First-principles data

According to DFT-r2SCAN, a dilute Sb solute in Zr2TiC3 [P-3m1] has a heat of solution of Sb of 3.37 eV, a heat of solution of Sb at saturation of 4.01 eV and a change of volume by one atom of Sb of 20.9 Å³.
According to DFT-PBEsol, a dilute Sb solute in HfZr3C4 [Pm-3m] has a heat of solution of Sb of 4.14 eV, a heat of solution of Sb at saturation of 4.52 eV and a change of volume by one atom of Sb of 21.4 Å³.
According to DFT-r2SCAN, a dilute Sb solute in W7Mo [R-3m] has a heat of solution of Sb of 1.88 eV, a heat of solution of Sb at saturation of 1.88 eV and a change of volume by one atom of Sb of 3.5 Å³.
At the DFT-r2SCAN level, Sb as a dilute alloying solute in Zr5C4 [R-3m, no. 166] shows a heat of solution of Sb of 1.76 eV, a heat of solution of Sb at saturation of 3.71 eV and a change of volume by one atom of Sb of 18.4 Å³.
At the DFT-r2SCAN level, a dilute Sb solute in ScZr3N [Pm-3m] shows a heat of solution of Sb of -1.35 eV, a heat of solution of Sb at saturation of 1.00 eV and a change of volume by one atom of Sb of -2.7 Å³.
At the DFT-r2SCAN level, Sb as a dilute alloying solute in Hf2MoC3 [P-3m1, no. 164] shows a heat of solution of Sb of 3.93 eV, a heat of solution of Sb at saturation of 3.93 eV and a change of volume by one atom of Sb of 6.8 Å³.
At the DFT-r2SCAN level, Sb as a dilute alloying solute in Sc2Co3Ge5 [Cmc2_1, no. 36] shows a heat of solution of Sb of -0.09 eV, a heat of solution of Sb at saturation of 0.25 eV and a change of volume by one atom of Sb of 6.0 Å³.
According to DFT-r2SCAN, Sb as a dilute alloying solute in FeGe2 [I4/mcm, no. 140] has a heat of solution of Sb of 0.61 eV, a heat of solution of Sb at saturation of 0.61 eV and a change of volume by one atom of Sb of 8.8 Å³.
At the DFT-r2SCAN level, a dilute Sb solute in Ti3N [R-3c] shows a heat of solution of Sb of 1.60 eV, a heat of solution of Sb at saturation of 3.37 eV and a change of volume by one atom of Sb of 4.2 Å³.
According to DFT-r2SCAN, Sb as a dilute alloying solute in Zr6N5 [C2/m, no. 12] has a heat of solution of Sb of 4.52 eV, a heat of solution of Sb at saturation of 6.29 eV and a change of volume by one atom of Sb of 24.0 Å³.
At the DFT-r2SCAN level, Sb as a dilute alloying solute in WMo [Fd-3m, no. 227] shows a heat of solution of Sb of 1.36 eV, a heat of solution of Sb at saturation of 1.36 eV and a change of volume by one atom of Sb of 3.4 Å³.
At the DFT-r2SCAN level, Sb as a dilute alloying solute in Zr3InN [Cmcm, no. 63] shows a heat of solution of Sb of -2.04 eV, a heat of solution of Sb at saturation of -0.06 eV and a change of volume by one atom of Sb of -1.8 Å³.
At the DFT-r2SCAN level, a dilute Sb solute in FeAlSi2 [Cmcm] shows a heat of solution of Sb of 1.75 eV, a heat of solution of Sb at saturation of 2.24 eV, a change of volume by one atom of Sb of 10.8 Å³ and an excess of the heat at saturation over that from the element of 0.50 eV.
At the DFT-r2SCAN level, Sb as a dilute alloying solute in Ti2GeSi [P2_1/m, no. 11] shows a heat of solution of Sb of 1.25 eV, a heat of solution of Sb at saturation of 1.25 eV and a change of volume by one atom of Sb of 8.6 Å³.
At the DFT-r2SCAN level, Sb as a dilute alloying solute in HfCoGe2 [Pbam, no. 55] shows a heat of solution of Sb of 0.61 eV, a heat of solution of Sb at saturation of 0.80 eV, a change of volume by one atom of Sb of 6.5 Å³ and an excess of the heat at saturation over that from the element of 0.19 eV.